DFT results

compound & symmetry & functional & result \\
\hline
CsSeO2F & P21/m & r2SCAN+rVV10 & formation energy -1.70 eV per atom \\
FKO$_2$Se & Pnma & r2SCAN+rVV10 & formation energy -1.69 eV per atom \\
O$_2$SSeZr$_2$ & P4mm & r²SCAN & net magnetization 0.00 Bohr magnetons per atom \\
AlNdSi & I4$_1$md & r²SCAN & formation energy -0.74 eV per atom \\